Simulation summary

With DFT (r2SCAN), we obtain for an O atom (bonded to 2 In and 1 Ga; 3.39 Å from the defect) at an O vacancy (charge +2; the missing O was bonded to 2 In and 1 Ga; nearest metals Ga at 1.9 Å, In at 2.5 Å, In at 2.8 Å, In at 3.2 Å and In at 3.6 Å) in a-In-Ga-O (cation ratio In:Ga = 2:1) (remark: not checked against measurements; a learned potential made the glass; includes a lasting rearrangement of the glass; without the cell's charged background, about 0.2 eV higher per unit of positive charge; with the core hole its sign may differ) an initial-state O 1s core-level binding energy shift relative to the O average in the defect-free film of -0.27 eV and an O 1s binding energy shift in the initial-state approximation, relative to the same atom without the defect of -0.24 eV.

With r2SCAN+rVV10, we obtain for an unsupported (10-10) nanosheet of 6 cation layers taken from the wurtzite polymorph of AlN (P6_3mc) (3×2 cell, bare, doped with 1 Lu for Al per 92 Å² cell, dopants in the middle layers) (remark: not checked against measurements) a layer-resolved mean bond-vector change on doping, cation layer 1 from either surface, face-averaged of 0.01 angstrom, a layer-resolved mean bond-vector change on doping, cation layer 2 from either surface, face-averaged of 0.03 angstrom and a layer-resolved mean bond-vector change on doping, cation layer 3 from either surface, face-averaged of 0.05 angstrom.

With r2SCAN+rVV10, we obtain for the polar Pca2₁ phase of Hf0.25Zr0.75O2 with 6.25 cat.% Al and compensating vacancies on 1.56% of O sites (stress-free, one quasi-random Zr23Hf7Al2O63 cell) a ⟨ε^S⟩, static relative permittivity of 27.5, a static dielectric constant along the long a axis at fixed strain of 20.5, a clamped static relative permittivity along b of 27.2 and a clamped static relative permittivity along the polar axis c of 34.9.

Calculations on Zn on In's site beside a vacancy of Se in free-standing monolayer InSe with hybrid DFT (HSE06) (remark: not checked against measurements) yield a formation energy when neutral (from hcp Zn, solid In and solid Se) of 2.84 eV.

With DFT (PBEsol), we obtain for a coherent, periodic (110) multilayer of perovskite-phase SrTiO3 and SrHfO3 (1 and 3 cation planes in turn, stress-free, space group P21, pseudocubic axes a ≤ b) (remark: not checked against measurements; the cell is polar, so this may be a frozen ferroelectric's response; omits the quantum motion that keeps real SrTiO3 non-polar) an ionic polarization calculated from formal charges of 7.4 μC cm⁻².

Calculations on an In atom (bonded to 5 O; 3.75 Å from the defect) at an O vacancy holding two H (charge +2; as one H on metal and a hydroxyl; the missing O was bonded to 3 In and 1 Zn; nearest metals In at 2.1 Å, In at 2.1 Å, In at 2.6 Å, Zn at 2.9 Å and In at 3.2 Å) in a-In-Zn-O (cation ratio In:Zn = 2:1) with DFT (r2SCAN) (remark: such values missed their lab check, which had only other elements; a learned potential made the glass) yield a ¹¹⁵In quadrupolar coupling constant C_Q of -105 MHz and an EFG asymmetry parameter η of 0.45.

Calculations on a Hf atom (bonded to 6 O at 1.98 to 2.13 Å; 3.5 Å from the defect's centre; 3.4 Å into the amorphous HfO2 from the interface) at interstitial H (charge +1; 5.8 Å into the amorphous HfO2 from the interface) in a stack of amorphous HfO2 film on amorphous SiO2 with r2SCAN ΔSCF on HSE06 geometries (remark: atoms' shifts narrowly missed their lab check; one small model of the interface; the frozen core made Hf's shifts 21% too large in test molecules) yield an EB(Hf 4f, with defect) − EB(Hf 4f, same atom without defect) of 0.13 eV.

Calculations on vacancy-mediated Ag diffusion in niobium diboride (NbB2) (P6/mmm) (on Nb's site, paired with a vacancy of Nb) with RPBE on r2SCAN geometries (remark: the same calculation in r2SCAN missed its lab check; an upper bound) yield an activation energy of diffusion at a fixed vacancy concentration of 5.26 eV.